Calculated properties

InBN2 [R3m] by HSE06@PBE => theoretical E_gap 1.80 eV